Simulation summary

compound; case; method; interatomic distance R(W-Cl) of the cleaving bond [Å]; breaking-bond W-Cl MBO; interatomic distance R(H-Br) of the cleaving bond [Å]; breaking-bond H-Br MBO; r_W–Br (forming bond) [Å]; Mayer bond order between the bond-forming W and Br atoms
gas-phase protonolysis TS for WO₂Cl₂ + HBr → WO₂BrCl + HCl; singlet reaction channel; ωB97X-D3(BJ); 2.50; 0.61; 1.62; 0.56; 2.66; 0.56